First-principles data

r2SCAN+rVV10 run on non-crystalline Al₂O₃ with 7.2 surface OH groups per square nanometer, full inhibitor layer of (diethylamino)trimethylsilane (bound by SiMe3(NEt2) + H* → SiC3H9* + C4H11N), 1.11 nm² periodic slab, molecular surface concentration 2.7 nm⁻² (remark: this method missed its lab check on layers' densities and losses; one patch of a glass that a learned potential made; the slab has a lower form; this layer may not form) finished: mean reaction energy, ΔE_rxn, per molecule = -1.12 eV, reaction energy for re-adsorption of the most weakly bound molecule = -1.02 eV
optB88-vdW//r2SCAN+rVV10 run on bare Cu(111) slab, full inhibitor layer of hexamethyldisilazane (bound by SiMe3(NHSiMe3) → Si2C6H18N* + ½ H2), 1.48 nm² periodic slab, molecular surface concentration 2.7 nm⁻² (remark: r2SCAN+rVV10 missed its lab check on layers' densities and losses; the full layer is unfavourable at 200 °C and 100 Pa; this layer may not form) finished: mean reaction energy, ΔE_rxn, per molecule = -0.08 eV, reaction energy for re-adsorption of the most weakly bound molecule = -0.39 eV
optB88-vdW//r2SCAN+rVV10 run on TiN(100) (clean surface), full inhibitor layer of trimethoxy(phenyl)silane (bound by SiPh(OMe)3 → SiC8H11O2* + CH3O*), 1.78 nm² periodic slab, molecular surface concentration 1.1 nm⁻² (remark: r2SCAN+rVV10 missed its lab check on layers' densities and losses; the full layer's count is a toss-up) finished: mean reaction energy, ΔE_rxn, per molecule = -2.08 eV, reaction energy for re-adsorption of the most weakly bound molecule = -2.25 eV
r2SCAN+rVV10 run on bare Ru(0001) slab, full inhibitor layer of (3-aminopropyl)triethoxysilane (bound by APTES → SiC9H22NO3* + ½ H2), 1.57 nm² periodic slab, molecular surface concentration 1.3 nm⁻² (remark: this method missed its lab check on layers' densities and losses) finished: mean reaction energy, ΔE_rxn, per molecule = -2.60 eV, reaction energy for re-adsorption of the most weakly bound molecule = -2.25 eV
optB88-vdW//r2SCAN+rVV10 run on amorphous Si3N4 with 4.3 NH2 and 4.3 NH per nm², full inhibitor layer of trimethoxy(phenyl)silane (bound by SiPh(OMe)3 + H* → SiC8H11O2* + CH4O), 1.16 nm² cell, 1.7 molecules per nm² (remark: r2SCAN+rVV10 missed its lab check on layers' densities and losses; one patch of a glass that a learned potential made; the slab has a lower form; this layer may not form) finished: mean reaction energy, ΔE_rxn, per molecule = -0.60 eV, reaction energy for re-adsorption of the most weakly bound molecule = -0.57 eV
RPBE//r2SCAN+rVV10 run on bare Mo(110), full inhibitor layer of methanesulfonic acid (bound by MeSO3H → CH3SO3* + ½ H2), 1.54 nm² cell, 5.9 molecules per nm² (remark: r2SCAN+rVV10 missed its lab check on layers' densities and losses) finished: mean reaction energy, ΔE_rxn, per molecule = -0.84 eV, reaction energy for re-adsorption of the most weakly bound molecule = 0.24 eV
HSE06-D3(BJ)//r2SCAN+rVV10 run on non-crystalline SiO₂ with 4.1 surface OH groups per square nanometer, full inhibitor layer of CF3C2H4SH (bound by CF3C2H4SH + OH* → C3H4SF3* + H2O), 1.45 nm² periodic slab, molecular surface concentration 3.4 nm⁻² (remark: r2SCAN+rVV10 missed its lab check on layers' densities and losses; one patch of a glass that a learned potential made; the full layer is unfavourable at 200 °C and 100 Pa; the slab has a lower form; this layer may not form) finished: mean reaction energy, ΔE_rxn, per molecule = 0.31 eV, reaction energy for re-adsorption of the most weakly bound molecule = 0.38 eV
r2SCAN+rVV10 run on a-MoO₃ with 4.1 OH/nm² (Mo native oxide model), full inhibitor layer of ethanol (bound by EtOH + OH* → C2H5O* + H2O), 1.46 nm² periodic slab, molecular surface concentration 3.4 nm⁻² (remark: this method missed its lab check on layers' densities and losses; one patch of a glass that a learned potential made) finished: mean reaction energy, ΔE_rxn, per molecule = -0.10 eV, reaction energy for re-adsorption of the most weakly bound molecule = -0.06 eV
r2SCAN+rVV10 run on bare Co(0001) slab, full inhibitor layer of acetic acid (bound by AcOH → C2H3O2* + ½ H2), 1.47 nm² periodic slab, molecular surface concentration 6.8 nm⁻² (remark: this method missed its lab check on layers' densities and losses) finished: mean reaction energy, ΔE_rxn, per molecule = -1.17 eV, reaction energy for re-adsorption of the most weakly bound molecule = -0.96 eV
rev-vdW-DF2//r2SCAN+rVV10 run on non-crystalline HfO₂ with 6.7 surface OH groups per square nanometer, full inhibitor layer of methanethiol (bound by MeSH + OH* → CH3S* + H2O), 1.19 nm² periodic slab, molecular surface concentration 3.3 nm⁻² (remark: r2SCAN+rVV10 missed its lab check on layers' densities and losses; one patch of a glass that a learned potential made) finished: mean reaction energy, ΔE_rxn, per molecule = 0.09 eV, reaction energy for re-adsorption of the most weakly bound molecule = 0.27 eV
HSE06-D3(BJ)//r2SCAN+rVV10 run on wurtzite CoO(0001) with 5.7 bridging OH per nm² (a model of cobalt's native oxide), full inhibitor layer of butylphosphonic acid (bound by BuPO3H2 → PC4H10O3* + H*), 1.40 nm² cell, 2.8 molecules per nm² (remark: r2SCAN+rVV10 missed its lab check on layers' densities and losses; some protons have moved) finished: mean reaction energy, ΔE_rxn, per molecule = -3.27 eV
ωB97M-V//r2SCAN+rVV10 run on non-crystalline TiO₂ with 4.1 surface OH groups per square nanometer, full inhibitor layer of trimethoxy(propyl)silane (bound by Si(nPr)(OMe)3 + H* → SiC5H13O2* + CH4O), 1.46 nm² periodic slab, molecular surface concentration 2.0 nm⁻² (remark: r2SCAN+rVV10 missed its lab check on layers' densities and losses; one patch of a glass that a learned potential made; sensitive to the site) finished: mean reaction energy, ΔE_rxn, per molecule = -1.03 eV, reaction energy for re-adsorption of the most weakly bound molecule = -0.81 eV